DFT results

bare CoSi2(111), ending in a Si-Co-Si trilayer, C atom (in C3H5O; bonded to 2 H and 2 C) of reacted EtCOOH (split into C3H5O (on Co and Si) and OH (on Si)), coverage 0.91 per nm²
functional: PBEsol ΔSCF on r2SCAN+rVV10 geometries
remark: its lab check passed, but had no case like this; other products may be lower
C 1s binding energy (referenced to the Fermi level, calibrated to one measured line): 284.44 eV